First-principles data

At the r2SCAN meta-GGA level, an O atom (bonded to 1 In and 3 Zn; 3.15 Å from the defect) at an O vacancy (charge +2; the missing O was bonded to 1 In and 3 Zn; nearest metals Zn at 2.2 Å, Zn at 2.4 Å, Zn at 2.4 Å, In at 2.6 Å and Zn at 3.1 Å) in amorphous InZnO_x (In/Zn = 1/3) (remark: not checked against measurements; a learned potential made the glass; without the cell's charged background, about 0.2 eV higher per unit of positive charge; with the core hole its sign may differ) shows an initial-state O 1s binding energy relative to the average for oxygen in the defect-free film of -0.21 eV and an initial-state contribution to the O 1s binding energy shift, referenced to the same atom with no defect present of 0.11 eV.
According to r2SCAN meta-GGA, an O atom (bonded to 1 In and 2 Ga; 2.74 Å from the defect) at an O vacancy holding two H (charge 0; as two H on metals; the missing O was bonded to 2 Ga; nearest metals Ga at 1.7 Å, Ga at 1.9 Å, Ga at 2.6 Å, In at 3.4 Å and In at 3.5 Å) in amorphous InGaO_x (In/Ga = 1/2) (remark: not checked against measurements; a learned potential made the glass; includes a lasting rearrangement of the glass; with the core hole its sign may differ) has an initial-state O 1s binding energy relative to the average for oxygen in the defect-free film of 0.19 eV and an initial-state contribution to the O 1s binding energy shift, referenced to the same atom with no defect present of 0.13 eV.
According to r2SCAN meta-GGA, an O atom (bonded to 1 In, 1 Ga and 1 Zn; 3.98 Å from the defect) at interstitial H (charge +1; as a hydroxyl; nearest metals Zn at 2.4 Å, Zn at 2.4 Å, Zn at 2.7 Å, In at 2.8 Å and Ga at 2.9 Å) in amorphous InGaZnO4 with a low mass density of 5.24 g cm⁻³ (remark: not checked against measurements; a learned potential made the glass; includes a lasting rearrangement of the glass; without the cell's charged background, about 0.2 eV higher per unit of positive charge; with the core hole its sign may differ) has an initial-state O 1s binding energy relative to the average for oxygen in the defect-free film of 0.00 eV and an initial-state contribution to the O 1s binding energy shift, referenced to the same atom with no defect present of 0.05 eV.
At the r2SCAN meta-GGA level, an O atom (bonded to 1 Ga and 3 Zn; 3.28 Å from the defect) at interstitial H (charge -1; as a hydroxyl; nearest metals Zn at 2.5 Å, Ga at 2.5 Å, Zn at 2.5 Å, Ga at 2.6 Å and Ga at 3.0 Å) in amorphous GaZnO_x (Ga/Zn = 1/1) (remark: not checked against measurements; a learned potential made the glass; metals trap two of the electrons; includes a lasting rearrangement of the glass; without the cell's charged background, about 0.2 eV higher per unit of positive charge; with the core hole its sign may differ) shows an initial-state O 1s binding energy relative to the average for oxygen in the defect-free film of 0.47 eV and an initial-state contribution to the O 1s binding energy shift, referenced to the same atom with no defect present of 0.08 eV.
According to r2SCAN meta-GGA, an O atom (bonded to 4 In; 3.51 Å from the defect) at an O vacancy (charge +2; the missing O was bonded to 3 In and 1 Zn; nearest metals In at 2.0 Å, Zn at 2.2 Å, In at 2.2 Å, In at 2.9 Å and Zn at 3.1 Å) in amorphous oxide with a metal composition of In:Ga:Zn = 10:1:1 (remark: not checked against measurements; a learned potential made the glass; includes a lasting rearrangement of the glass; without the cell's charged background, about 0.2 eV higher per unit of positive charge; with the core hole its sign may differ) has an initial-state O 1s binding energy relative to the average for oxygen in the defect-free film of 0.24 eV and an initial-state contribution to the O 1s binding energy shift, referenced to the same atom with no defect present of 0.63 eV.
At the r2SCAN meta-GGA level, an O atom (bonded to 2 In and 2 Zn; 3.84 Å from the defect) at interstitial H (charge +1; as a hydroxyl; nearest metals In at 2.6 Å, Zn at 2.6 Å, In at 2.6 Å, In at 2.7 Å and In at 3.2 Å) in amorphous In-Zn oxide (In:Zn = 1:1) (remark: not checked against measurements; a learned potential made the glass; without the cell's charged background, about 0.2 eV higher per unit of positive charge; with the core hole its sign may differ) shows an initial-state O 1s binding energy relative to the average for oxygen in the defect-free film of 0.15 eV and an initial-state contribution to the O 1s binding energy shift, referenced to the same atom with no defect present of 0.08 eV.
According to r2SCAN meta-GGA, an O atom (bonded to 2 In and 2 Zn; 2.80 Å from the defect) at an O vacancy (charge 0; the missing O was bonded to 2 In, 1 Ga and 1 Zn; nearest metals In at 1.7 Å, In at 1.9 Å, Zn at 2.6 Å, Ga at 3.2 Å and Ga at 3.3 Å) in amorphous oxide with a metal composition of In:Ga:Zn = 5:1:3 (remark: not checked against measurements; a learned potential made the glass; with the core hole its sign may differ) has an initial-state O 1s binding energy relative to the average for oxygen in the defect-free film of 0.08 eV and an initial-state contribution to the O 1s binding energy shift, referenced to the same atom with no defect present of -0.08 eV.
At the r2SCAN meta-GGA level, an O atom (bonded to 2 Ga and 1 Zn; 3.52 Å from the defect) at an O vacancy holding one H (charge +1; as H on metal; the missing O was bonded to 1 Ga and 3 Zn; nearest metals Ga at 1.8 Å, Zn at 2.1 Å, Zn at 2.6 Å, Zn at 2.8 Å and Ga at 3.2 Å) in amorphous Ga-Zn oxide (Ga:Zn = 1:5) (remark: not checked against measurements; a learned potential made the glass; without the cell's charged background, about 0.2 eV higher per unit of positive charge; with the core hole its sign may differ) shows an initial-state O 1s binding energy relative to the average for oxygen in the defect-free film of 0.13 eV and an initial-state contribution to the O 1s binding energy shift, referenced to the same atom with no defect present of 0.04 eV.